First-principles data

compound	space group	case	functional	remark	result
luzonite Ga3AlAs4	P-43m, no. 215	nitrogen interstitial, alloy with ordered site occupancies	r2SCAN with HSE06 band edges	a lower state may be missing	transition level above valence band (0/-1) 0.78 eV; transition level below conduction band (0/-1) 0.89 eV
GaAlSb2	P-4m2, no. 115	iodine substituting for antimony, alloy with ordered site occupancies	G0W0@r2SCAN + r2SCAN+rVV10 relaxation energies	spin-orbit coupling matters here, and is left out; not converged with the cell's size; not checked against measurements	transition level above valence band (+2/0) 0.93 eV